formula, system, theory, remark, result
H-decorated O vacancy near the interface of amorphous La2O3 on amorphous SiO2, "d_int = 1.6 Å (in a-SiO2, from interface #1)", HISS, one site in one model; the passivant doesn't stay bonded at the defect; its depth differs with its charge; the same calculation in HSE06 missed its lab check, thermodynamic transition level ε(+1/-1) relative to the valence band maximum of amorphous La2O3 4.15 eV
a-InGaZnO (In:Ga:Zn = 4:1:1), "Zn atom (bonded to 5 O; 3.50 Å from the defect) at an O vacancy holding one H (charge -1; as H on metal; the missing O was bonded to 3 In; nearest metals In at 1.4 Å, In at 2.2 Å, In at 2.6 Å, In at 3.6 Å and Ga at 3.8 Å)", LAK on r2SCAN geometries, "such values missed their lab check; a learned potential made the glass; metals trap two of the electrons, and in HSE06 such forms are almost never as stable as charge +1; includes a lasting rearrangement of the glass", ⁶⁷Zn NQCC (C_Q) 14.8 MHz
free-standing (101) slab of polar orthorhombic (Pca21) Hf0.5Zr0.5O2 with 8 cation layers, "P ∥ c, Hf/Zr layer-ordered, ε = +1.5% biaxial, 1 OH⁻ on the +P face and 1 H⁺ on the −P face per 38 Å²", HSE06 on r2SCAN+rVV10 geometries, not checked against measurements; the bare film is only metastable, E_ads per charge pair put on the faces of the bare film by taking up H2O (negative if favourable) -2.501 eV
H diffusion into the Si-terminated hexagonal MoSi2(10-11) surface, "θ_H = 1.4 atoms/nm², lowest surface minimum → lowest subsurface minimum ≤ 2.15 Å deep", RPBE on rescaled rev-vdW-DF2 geometries, not checked against measurements, overall activation barrier Ea (not ZPE-corrected) 1.13 eV